DFT results

Ru at the Σ9 (221)[1-10] symmetric tilt grain boundary in fcc Ir, substituting for Ir, 1.13 solute atoms per nm²
functional: r²SCAN
shortest Ru-Ir contact: 2.67 Å
net atomic charge of the Ru solute from Bader analysis: 0.42 e
Δδn (normal expansion, relative to clean GB): 0.00 Å